First-principles data

crystal & space group & system & method & remark & result \\
\hline
Pb4Sr4S4TeSe3 & R3m & - & WC & doubtful: it includes the strain energy of another functional's geometry & mixing energy relative to SrPbSSe and SrPbSTe in the R3m structure 9.429 meV atom⁻¹ \\
Ti2LaBaO6 & P4/mmm & - & PBEsol+DMFT & - & largest long-lived d-shell local moment in the paramagnetic state 0.190 Bohr magnetons; maximum instantaneous local moment of a d shell 1.257 Bohr magnetons \\
Al2Nb3 & P4/mbm & (100) slab, 13.9 Å thin film & r²SCAN & - & avg. NN distance rNN 2.617 Å; height difference between the highest and lowest nuclei in the film 12.72 Å; minimum nearest-neighbour distance 2.511 Å \\
double perovskite TiNd2MgO6 & - & - & MS0 & - & net magnetic moment μ 0.60 μB per atom \\
CrMgRbBr6 & P312 & (11-20) slab, 13.3 Å thin film & r²SCAN & - & surface energy per unit area 0.22 J m⁻² \\
Sn2AsTe & P-3m1 & Te-site Se (Se_Te) (site 2 of 2), 1 out of 9 & N12 & doubtful: it includes the strain energy of another functional's geometry & ΔE_sub -0.25 eV \\
Bi2AuSb & R-3m & (10-10) slab, 3.7 Å thin film & DFT-LDA & - & computed Eg 0.00 eV \\
Ir4FeY2P3 & P-4m2 & Fe-site Cr (Cr_Fe), 1 out of 4 & N12 & doubtful & density of states within about 0.4 eV of the Fermi energy 0.429 states/eV per atom; degree of spin polarisation around EF -5.60 %; M_tot per cell 5.03 Bohr magnetons; largest local magnetic moment (spin contribution) 2.176 Bohr magnetons \\
B2NP & Pmc21 & (110) slab, 5.0 Å thin film & r²SCAN & - & electron affinity 3.06 eV \\
Ag2Ni7 & P-31m & neutral Ni-on-Ag antisite defect (Ni_Ag), 27-atom simulation cell, Ni-rich chemical potentials & BEEF-vdW & - & E_f 0.38 eV \\
Ta2TiSiC4 & P3m1 & (11-20) surface, 6.5 Å film & HISS & - & density of states within about 0.2 eV of the Fermi energy 0.228 states/eV per atom \\
B20 NiSi & - & (001) slab, 6.7 Å thin film & r²SCAN & - & surface energy per unit area 0.96 J m⁻² \\
AlY3O & Pm-3m & neutral Al-on-Y antisite defect (Al_Y), 40-atom supercell & r²SCAN & - & density of states within about 0.4 eV of the Fermi energy 0.559 states/eV per atom \\
Y3ZrRh4 & P4/mmm & neutral Y vacancy (14-fold site), 32-atom cell & GGA-PBEsol & - & density of states within about 0.4 eV of the Fermi energy 0.533 states/eV per atom \\
Sn8Ge4PbSi3 & Pm & - & DFT-LDA & doubtful: it includes the strain energy of another functional's geometry & ΔEf 0.12 eV per atom \\
Cu4Ag3 & R-3m & (11-20) slab, 4.1 Å thin film & EAM (force field) & - & surface energy per unit area 1.17 J m⁻² \\